theta-Al2O3, missing Al atom neighboring a missing O atom, charge +1, spin 1, on the Al site with 4 O at a mean 1.77 Å and the O site with 3 Al at a mean 1.83 Å, about C1 symmetry, nucleus: Al with 4 O at 1.76 to 1.79 Å, 6.04 Å from the atom with the most spin
functional: DD-PBE0 on HSE06 geometries
quadrupole coupling eQVzz/h of ²⁷Al: -6.70 MHz
net spin on the atom (in its Voronoi cell): -0.004 electrons

wurtzite AlN (P63mc), Si on N's site, charge +1, spin 1, about Cs symmetry, nucleus: Al with 4 N at 1.86 to 1.93 Å, 4.7 Å from the atom with the most spin, mean of 2 alike
functional: r2SCAN on HSE06 geometries
remark: the sign means little, as η is near 1
quadrupole coupling eQVzz/h of ²⁷Al: -5.82 MHz